Calculated properties

harmonic transition-state theory on RPBE//rev-vdW-DF2 run on carbon-depositing step CNH* → NH* + C* on the (10-11) face of ruthenium finished: log10(k_1/s⁻¹), forward step, T = 200 °C = 3.6, log10(k_1/s⁻¹), forward step, T = 300 °C = 5.2, log10(k_1/s⁻¹), forward step, T = 400 °C = 6.4, log10 k_b (s⁻¹ per site, unit coverages) at 300 °C = -4.1
harmonic transition-state theory on RPBE//rev-vdW-DF2 run on breakdown of HCOOH already adsorbed on molybdenum (111) into HCO* and OH* finished: log10(k_1/s⁻¹), forward step, T = 200 °C = 12.7, log10(k_1/s⁻¹), forward step, T = 300 °C = 12.8, log10(k_1/s⁻¹), forward step, T = 400 °C = 12.9, log10 k_b (s⁻¹ per site, unit coverages) at 300 °C = 5.3, log10 of the reactive sticking probability at 300 °C = 0.0